Computed values

RPA@r²SCAN gives tetragonal RuPdSi2 (space group P4mm) a formation energy of -0.42 eV per atom.